First-principles data

Crystal & Symmetry & System & Functional & Remark & Result \\
\hline
nickel sulfate & Cmcm & neutral interstitial S (S$_\text{i}$), 48-atom host supercell & DFT (r2SCAN) & not the ground state & net spin moment of the cell 16 μB; largest spin moment on one atom 1.724 μB \\
Hf$_{2}$ZrNi$_{4}$Sb$_{4}$ & I$\bar{4}$2m & neutral Ni vacancy (VNi), 33-atom supercell, elemental reference states & r2SCAN+rVV10 & doubtful: it includes the strain energy of another functional's geometry & formation energy 1.40 eV \\